Within r2SCAN+rVV10, a (10-1)-oriented triclinic BeSi7B55As7 surface (P1) (remark: may be polar) is found to have a specific surface energy of 2.83 J/m2.